[HSE06] AlPSe₄ (space group I222, no. 23): computed electronic band gap = 2.21 eV
[HSE06] Ba₃O(CO₄) (space group I4/mcm, no. 140): computed electronic band gap = 5.26 eV
[HSE06] Cu2MgMn4(PO4)6 (space group P1): computed electronic band gap = 2.89 eV
[HSE06] AgMoCl₄ (space group C2/c, no. 15): computed electronic band gap = 3.07 eV
[GW (G₀W₀@r2SCAN)] 2H-molybdenum ditelluride: computed electronic band gap = 1.07 eV; vs experiment: band gap = 1.0 eV (2H, indirect, bulk)
[HSE06] Li₃Tl(NO₃)₄ (space group R32, no. 155): computed electronic band gap = 4.47 eV
[r2SCAN+rVV10] NH₄LuCl₄ (space group C2/c, no. 15): computed electronic band gap = 5.33 eV
[r²SCAN] Ca₃ScAu₄ (space group P4/mmm, no. 123): computed electronic band gap = 0.00 eV